First-principles data

[r2SCAN+rVV10] CuMn2InTe4 (I-42m): volume = 30 Å³ per atom